Computed values

Formula & Space group & Case & Theory & Remark & Atomic spin population (Voronoi partitioning) [electrons] \\
\hline
hafnium dioxide & Pca2$_1$ & magnesium on the hafnium site, charge -1, spin 1/2, about C1 symmetry, nucleus: Hf with 7 O at 2.02 to 2.26 Å, 2.26 Å from the atom with the most spin & DD-PBE0 on HSE06 geometries & this charge is never the stable one; the electron may be partly the host's own & -0.011 \\
3C-SiC & F-43m & vanadium (V, which isn't a vacancy) on Si's site, 3C polytype, charge -1, spin 1, about Td symmetry, nucleus: V with 4 C at 2.02 Å, part of the defect and with the most spin & DD-PBE0 on HSE06 geometries & - & 1.828 \\